Simulation summary

## BeCu2I4 (I-42m)
MACE-MPA-0+D3(BJ) (machine-learned potential) results
lowest optical phonon at the zone centre (negative if imaginary): 46.77 cm⁻¹

## strontium titanium niobium oxide (Sr2TiNbO6) (No. 225)
PET-OMat-S (machine-learned potential) results
lowest optical phonon at the zone centre (negative if imaginary): -88.94 cm⁻¹

## C2N3V3W2 (No. 160)
SevenNet-l3i5 (machine-learned potential) results
lowest optical phonon at the zone centre (negative if imaginary): -244.6 cm⁻¹

## Nb-In compound Nb8In (No. 139)
PET-OMAD-S (machine-learned potential) results
lowest optical phonon at the zone centre (negative if imaginary): 70.07 cm⁻¹

## palladium carbide (Pd2C) (No. 140)
r²SCAN results
remark: doubtful
lowest optical phonon at the zone centre (negative if imaginary): -272.8 cm⁻¹

## AlSbSi (No. 164)
MACE-MPA-0 (machine-learned potential) results
lowest optical phonon at the zone centre (negative if imaginary): 47.84 cm⁻¹

## strontium rhodium phosphide (SrRh4P3) (No. 123)
PBEsol results
lowest optical phonon at the zone centre (negative if imaginary): 76.39 cm⁻¹

## gold niobium nitride (AuNbN2) (No. 166)
PET-OMAD-S (machine-learned potential) results
lowest optical phonon at the zone centre (negative if imaginary): 12.67 cm⁻¹

## wurtzite SZn (No. 186)
PBEsol results
lowest optical phonon at the zone centre (negative if imaginary): 68.77 cm⁻¹

## Ir-Cd compound Ir3Cd7 (No. 229)
SevenNet-l3i5 (machine-learned potential) results
lowest optical phonon at the zone centre (negative if imaginary): 27.96 cm⁻¹

## AgHgInTe3 (Cm)
MACE-MPA-0 (machine-learned potential) results
lowest optical phonon at the zone centre (negative if imaginary): 26.87 cm⁻¹

## C26H18Se2 (No. 2)
rVV10 results
remark: doubtful: the cell isn't fully relaxed
lowest optical phonon at the zone centre (negative if imaginary): 29.65 cm⁻¹

## Pb3S2Se (No. 15)
PET-OMAD-S (machine-learned potential) results
lowest optical phonon at the zone centre (negative if imaginary): 36.84 cm⁻¹

## Fe-Co-In compound Fe2Co2In (No. 166)
r²SCAN results
lowest optical phonon at the zone centre (negative if imaginary): 169.8 cm⁻¹

## manganese chromium gallium oxide (Mn2CrGaO6) (No. 146)
PET-OMat-S (machine-learned potential) results
lowest optical phonon at the zone centre (negative if imaginary): 153.0 cm⁻¹

## RbNa2AgO2 (I4/mmm)
MACE-MPA-0 (machine-learned potential) results
lowest optical phonon at the zone centre (negative if imaginary): 62.05 cm⁻¹

## potassium calcium tantalum oxide (K2CaTa2O7) (No. 139)
LDA results
lowest optical phonon at the zone centre (negative if imaginary): -102.8 cm⁻¹

## La-Au-Al compound LaAu4Al3 (No. 123)
HISS results
lowest optical phonon at the zone centre (negative if imaginary): 43.84 cm⁻¹

## copper molybdenum oxide (CuMoO4) (No. 15)
rVV10 results
lowest optical phonon at the zone centre (negative if imaginary): 34.49 cm⁻¹

## zinc-blende GaSb (No. 216), ε_biax = -2.4% in the (001) plane
PET-OMAD-S (machine-learned potential) results
lowest optical phonon at the zone centre (negative if imaginary): 220.0 cm⁻¹

## K2MgCoH6 (P-3m1)
PBEsol results
lowest optical phonon at the zone centre (negative if imaginary): 97.26 cm⁻¹

## CoFeGa2Ir2Mn2 (No. 115)
PBEsol results
lowest optical phonon at the zone centre (negative if imaginary): 77.03 cm⁻¹

## Pt-Cu compound Pt3Cu7 (No. 8)
PET-OMat-S (machine-learned potential) results
lowest optical phonon at the zone centre (negative if imaginary): 52.81 cm⁻¹

## potassium scandium niobium oxide (KScNb2O6) (No. 121)
SevenNet-l3i5 (machine-learned potential) results
lowest optical phonon at the zone centre (negative if imaginary): -169.3 cm⁻¹

## Ti2TaW6 (C2/m)
PBEsol results
lowest optical phonon at the zone centre (negative if imaginary): 123.2 cm⁻¹

## K2CdTiO4 (I-4)
PBEsol results
lowest optical phonon at the zone centre (negative if imaginary): 76.67 cm⁻¹
mean electronic relative permittivity: 3.341
long-wavelength refractive index (mean over directions): 1.828
birefringence (extraordinary less ordinary index): -0.025

## Mn3Al2Sn (Cmmm)
PBEsol results
lowest optical phonon at the zone centre (negative if imaginary): 150.9 cm⁻¹

## RbGaTe2 (Ama2)
PET-MAD-S 1.6 (machine-learned potential) results
lowest optical phonon at the zone centre (negative if imaginary): 19.28 cm⁻¹

## RhPt5 (P4/mmm)
PET-OMat-S (machine-learned potential) results
lowest optical phonon at the zone centre (negative if imaginary): 49.10 cm⁻¹

## La-Ni-Zn-Ga compound La2Ni4ZnGa3 (No. 115)
MACE-MPA-0 (machine-learned potential) results
lowest optical phonon at the zone centre (negative if imaginary): 25.10 cm⁻¹

## Ni-Ru-Al compound Ni2RuAl4 (No. 160)
MACE-MPA-0 (machine-learned potential) results
lowest optical phonon at the zone centre (negative if imaginary): 55.54 cm⁻¹

## Y-Hf-Ni compound Y4HfNi5 (No. 123)
MACE-MPA-0 (machine-learned potential) results
lowest optical phonon at the zone centre (negative if imaginary): 28.42 cm⁻¹